Calculated properties

| crystal | symmetry | system | functional | remark | result | measured |
|---|---|---|---|---|---|---|
| Na3Zr4Se7 | C2/m | (311) face | r2SCAN | - | E_vac − EF 3.2 eV | - |
| Rb2Ba2Mg7Ga4F24 | P-3m1 | - | r2SCAN+rVV10, quasi-harmonic to first order | - | thermal pressure coefficient αK_T at room temperature calculated with r²SCAN 1.31 MPa/K; mode-averaged Grüneisen parameter at room temperature calculated with the r²SCAN functional 0.52 | - |
| Cu9Zn2Si2 | I-43m | (110) surface | r2SCAN | - | surface energy 1.3 J/m^2 | - |
| PtGa | P63/mmc | (21-30) surface | r2SCAN | - | surface energy 1.2 J/m^2 | - |
| NbV3P4O20 | I4 | temperature: 300 | Boltzmann equation in PET-MAD, on a structure that the potential relaxed and DFT didn't | - | isotropic average of the lattice thermal conductivity κl at room temperature from MLP-based BTE calculations 6.84 W/(m K); phonon thermal conductivity in the direction of highest conductivity at room temperature from Boltzmann transport calculations with an ML potential 8.86 W/(m K); lowest directional lattice thermal conductivity at room temperature from the Boltzmann transport equation with a machine-learning interatomic potential 2.80 W/(m K); max-to-min anisotropy ratio of the phonon thermal conductivity at room temperature from BTE calculations with a machine-learned force field 3.17; mean lattice contribution to the thermal conductivity at room temperature with all elements monoisotopic (Boltzmann equation, machine-learnt potential) 6.84 W/(m K); mean ratio of phonon linewidth to phonon frequency at room temperature from the Boltzmann equation with MLIP force constants 1.36 % | - |
| Al4GeSiAs4 | Pmn21 | - | HSE06 | - | magnetic moment per atom 0.0 μ_B/atom | - |
| Mg3Ti2AlB12 | P6mm | - | r2SCAN | - | G-modulus 148 GPa; tensile modulus 351 GPa | - |
| Ag4Pd4Au2Po4Te7 | R-3m | - | r2SCAN+rVV10 | - | G-modulus 18 GPa; tensile modulus 49 GPa | - |
| OsIr3Al4 | Im-3m | (100) face | PBEsol | - | E_vac − EF 4.3 eV | - |
| VO2 | Pbcn | - | r2SCAN | - | ρ_calc 4.74 g/cm³; energy relative to competing phases 9 meV per atom; crystal binding energy relative to isolated atoms 6.08 eV atom⁻¹; N(EF) 0.14 per eV per atom | VO2 (monoclinic, P21/c): cohesive energy 5.9241 eV per atom (0 K); VO2 (monoclinic, P21/c): density 4.65 g/cm³ (X-ray density) |
| K2HgZn2SnTe6 | C2/c | - | r2SCAN+rVV10 | - | ρ_calc 5.15 g/cm³; energy relative to competing phases 26 meV per atom; crystal binding energy relative to isolated atoms 2.65 eV atom⁻¹ | - |
| Bi2ZnO4 | P42/mbc | - | r2SCANh | - | computed E_gap 3.5 eV | - |
| ordered SnTe0.2S0.8 | Cmc21 | (041) face | r2SCAN | may be polar | surface energy 0.2 J/m^2 | - |
| Bi2CuFeO6 | R3 | - | r2SCAN+U | - | ρ_calc 8.69 g/cm³; energy relative to competing phases 64 meV per atom | - |
| CsSrBiO3 | P213 | - | r2SCAN | - | ρ_calc 5.46 g/cm³; energy relative to competing phases 109 meV per atom; crystal binding energy relative to isolated atoms 4.09 eV atom⁻¹ | - |
| Ni3CuBe4 | Im-3m | - | r2SCAN | - | ρ_calc 6.43 g/cm³; energy relative to competing phases 15 meV per atom; crystal binding energy relative to isolated atoms 4.49 eV atom⁻¹; N(EF) 0.42 per eV per atom | - |